DFT (r2SCAN) predicts that NaCl-type GaN with 8.33% Zn and 8.33% Si substitution on the cation sublattice (unstressed, disorder represented by a single Ga40Zn4Si4N48 quasirandom cell) (remark: the same calculation in r2SCAN+rVV10 missed its lab check) has a ΔE relative to wurtzite of 895.8 meV per formula unit.
HSE06 on r2SCAN+rVV10 geometries gives zinc blende AlN with Yb on 4.17% of the cation sites (stress-free, one quasi-random Al46Yb2N48 cell) (remark: not checked against measurements) a ΔE relative to wurtzite of 59.4 meV per formula unit.
DFT (LDA) gives NaCl-type AlN with 25% Ca and 25% Zr substitution on the cation sublattice (unstressed, disorder represented by a single Al24Ca12Zr12N48 quasirandom cell) (remark: the same calculation in r2SCAN+rVV10 missed its lab check) a ΔE relative to wurtzite of 13.3 meV per formula unit.
DFT (LDA) gives gallium-doped AlN, rocksalt phase, doping level 83.3% of cation sites (unstressed, disorder represented by a single Ga40Al8N48 quasirandom cell) (remark: the same calculation in r2SCAN+rVV10 missed its lab check) a ΔE relative to wurtzite of 788.2 meV per formula unit.
HSE06 on r2SCAN+rVV10 geometries predicts that Li/B co-substituted ZnO in the layered hexagonal phase, kept flat, with cation-site fractions of 16.7% and 16.7%, respectively (unstressed, disorder represented by a single Zn32Li8B8O48 quasirandom cell) (remark: not checked against measurements) has a ΔE relative to wurtzite of 147.0 meV per formula unit.
r2SCAN+rVV10 predicts that vacancy-compensated Zn-substituted B1-Al0.67Sc0.33N (dopant cation fraction 18.8%, 6.25% of N sites empty) (unstressed, disorder represented by a single Al23Sc16Zn9N45 quasirandom cell) (remark: this method missed its lab check) has a ΔE relative to wurtzite of 45.6 meV per formula unit.
HSE06 on r2SCAN+rVV10 geometries gives layered hexagonal (held flat) AlN with In on 8.33% of the cation sites, with the dopants confined to every second basal plane (stress-free, Al44In4N48 cell) (remark: not checked against measurements) a ΔE relative to wurtzite of 280.1 meV per formula unit.
HSE06 on r2SCAN+rVV10 geometries predicts that zinc blende Ga0.75Sc0.25N doped with 2.08% Lu on the cation sites (unstressed, disorder represented by a single Ga35Sc12LuN48 quasirandom cell) (remark: not checked against measurements) has a ΔE relative to wurtzite of 62.0 meV per formula unit.
DFT (LDA) predicts that nonpolar layered hexagonal AlN in which the layers are held flat, calcium substitutes for 18.8% of the cations and 6.25% of the nitrogen sites are left empty to compensate (unstressed, disorder represented by a single Al39Ca9N45 quasirandom cell) (remark: not checked against measurements) has a ΔE relative to wurtzite of 142.4 meV per formula unit.
HSE06 on r2SCAN+rVV10 geometries predicts that layered hexagonal (held flat) AlN with Lu on 25% of the cation sites (stress-free, one quasi-random Al36Lu12N48 cell) (remark: not checked against measurements) has a ΔE relative to wurtzite of 195.3 meV per formula unit.
HSE06 on r2SCAN+rVV10 geometries gives GaN:Sc (8.33 cat%), layered hexagonal structure with the layers fixed flat (unstressed, disorder represented by a single Ga44Sc4N48 quasirandom cell) (remark: not checked against measurements) a ΔE relative to wurtzite of 413.8 meV per formula unit.
DFT (LDA) predicts that nonpolar layered hexagonal Al0.75Sc0.25N in which the layers are held flat, beryllium substitutes for 12.5% of the cations and 4.17% of the nitrogen sites are left empty to compensate (unstressed, disorder represented by a single Al30Sc12Be6N46 quasirandom cell) (remark: not checked against measurements) has a ΔE relative to wurtzite of 59.9 meV per formula unit.
DFT (LDA) predicts that magnesium-doped ZnO, rocksalt phase, doping level 33.3% of cation sites (unstressed, disorder represented by a single Zn32Mg16O48 quasirandom cell) (remark: the same calculation in r2SCAN+rVV10 missed its lab check) has a ΔE relative to wurtzite of 50.8 meV per formula unit.
HSE06 on r2SCAN+rVV10 geometries predicts that 16.7 cation% Sc-doped layered hexagonal AlN (buckling suppressed, dopants filling complete columns parallel to c) (fully relaxed Al40Sc8N48 supercell) (remark: not checked against measurements) has a ΔE relative to wurtzite of 161.9 meV per formula unit.
HSE06 on r2SCAN+rVV10 geometries predicts that zinc blende AlN doped with 8.33% Nd on the cation sites (unstressed, disorder represented by a single Al44Nd4N48 quasirandom cell) (remark: not checked against measurements) has a ΔE relative to wurtzite of 55.0 meV per formula unit.
DFT (LDA) gives Mg/Nb co-substituted GaN in the layered hexagonal phase, kept flat, with cation-site fractions of 16.7% and 8.33%, respectively (unstressed, disorder represented by a single Ga36Mg8Nb4N48 quasirandom cell) (remark: not checked against measurements) a ΔE relative to wurtzite of 302.4 meV per formula unit.
HSE06 on r2SCAN+rVV10 geometries predicts that zinc blende GaN with Mg on 16.7% of the cation sites and Hf on 16.7% of the cation sites (stress-free, one quasi-random Ga32Mg8Hf8N48 cell) (remark: not checked against measurements) has a ΔE relative to wurtzite of 31.7 meV per formula unit.
r2SCAN+rVV10 gives Sr-Sn codoped zincblende GaN with 8.33% and 8.33% of the cations replaced, respectively (unstressed, disorder represented by a single Ga40Sr4Sn4N48 quasirandom cell) (remark: not checked against measurements) a ΔE relative to wurtzite of 16.2 meV per formula unit.
DFT (LDA) predicts that zinc blende Al0.75Sc0.25N doped with 12.5% In on the cation sites (unstressed, disorder represented by a single Al30Sc12In6N48 quasirandom cell) (remark: not checked against measurements) has a ΔE relative to wurtzite of 78.8 meV per formula unit.
HSE06 on r2SCAN+rVV10 geometries predicts that Al0.75Sc0.25N:Lu (2.08 cat%), layered hexagonal structure with the layers fixed flat (unstressed, disorder represented by a single Al35Sc12LuN48 quasirandom cell) (remark: not checked against measurements) has a ΔE relative to wurtzite of 111.7 meV per formula unit.
DFT (r2SCAN) predicts that NaCl-type GaN with 25% Ca and 25% Zr substitution on the cation sublattice (unstressed, disorder represented by a single Ga24Ca12Zr12N48 quasirandom cell) (remark: the same calculation in r2SCAN+rVV10 missed its lab check) has a ΔE relative to wurtzite of 173.7 meV per formula unit.
r2SCAN+rVV10 gives the planar-constrained layered hexagonal phase of GaN with 8.33% of the cations replaced by Be and 8.33% of the anions by O (unstressed, disorder represented by a single Ga44Be4N44O4 quasirandom cell) (remark: not checked against measurements) a ΔE relative to wurtzite of 436.9 meV per formula unit.
r2SCAN+rVV10 gives layered hexagonal (held flat) ZnO with Cd on 33.3% of the cation sites (stress-free, one quasi-random Zn32Cd16O48 cell) (remark: not checked against measurements) a ΔE relative to wurtzite of 85.3 meV per formula unit.
DFT (r2SCAN) predicts that layered hexagonal GaN (layers constrained to be planar) with 33.3% of the cations replaced by Sc atoms that fill adjacent basal planes one after another (fully relaxed Ga32Sc16N48 supercell) (remark: not checked against measurements) has a ΔE relative to wurtzite of 238.9 meV per formula unit.
DFT-PBEsol gives zinc blende GaN with Li on 8.33% of the cation sites and Nb on 8.33% of the cation sites (stress-free, one quasi-random Ga40Li4Nb4N48 cell) (remark: not checked against measurements) a ΔE relative to wurtzite of -19.9 meV per formula unit.
r2SCAN+rVV10 gives Al0.67Sc0.33N:La (4.17 cat%), layered hexagonal structure with the layers fixed flat (unstressed, disorder represented by a single Al30Sc16La2N48 quasirandom cell) (remark: not checked against measurements) a ΔE relative to wurtzite of 129.4 meV per formula unit.
DFT-PBEsol gives ytterbium-doped AlN, rocksalt phase, doping level 8.33% of cation sites (unstressed, disorder represented by a single Al44Yb4N48 quasirandom cell) (remark: the same calculation in r2SCAN+rVV10 missed its lab check) a ΔE relative to wurtzite of 221.1 meV per formula unit.
DFT (LDA) gives Mg/Si co-substituted GaN in the layered hexagonal phase, kept flat, with cation-site fractions of 4.17% and 4.17%, respectively (unstressed, disorder represented by a single Ga44Mg2Si2N48 quasirandom cell) (remark: not checked against measurements) a ΔE relative to wurtzite of 466.7 meV per formula unit.
r2SCAN+rVV10 predicts that zinc blende AlN doped with 8.33% B on the cation sites (unstressed, disorder represented by a single Al44B4N48 quasirandom cell) (remark: not checked against measurements) has a ΔE relative to wurtzite of 45.2 meV per formula unit.
DFT (r2SCAN) predicts that zinc blende GaN with Zn on 4.17% of the cation sites and Si on 4.17% of the cation sites (stress-free, one quasi-random Ga44Zn2Si2N48 cell) (remark: not checked against measurements) has a ΔE relative to wurtzite of 18.4 meV per formula unit.
HSE06 on r2SCAN+rVV10 geometries gives Ca-Ti codoped zincblende GaN with 25% and 25% of the cations replaced, respectively (unstressed, disorder represented by a single Ga24Ca12Ti12N48 quasirandom cell) (remark: not checked against measurements) a ΔE relative to wurtzite of 117.8 meV per formula unit.
HSE06 on r2SCAN+rVV10 geometries gives zinc blende AlN with Y on 4.17% of the cation sites (stress-free, one quasi-random Al46Y2N48 cell) (remark: not checked against measurements) a ΔE relative to wurtzite of 60.3 meV per formula unit.